Calculations on Sc$_3$PdAg$_2$ (P4/mmm, #123) with TM yield a computed band gap of 0.00 eV.

Calculations on CaAgCuSi2 (I-4m2) with HISS yield a computed band gap of 0.00 eV.

Calculations on Ag$_2$LaYSe$_4$ (P2/m, #10) with HSE06 yield a computed band gap of 2.47 eV.

Calculations on Ti2SSeTe2 (#160) with HISS yield a computed band gap of 1.05 eV.